First-principles data

Crystal; Space group; expt.; Method; Result
Cl3OTa; Immm, orthorhombic; -; r2SCAN; ε_inf 3.71
ZrCuSiAs-type AsLaMnO; -; band gap 1.1 eV (ZrCuSiAs type, approximate value); HSE06; calculated Eg (direct) 1.77 eV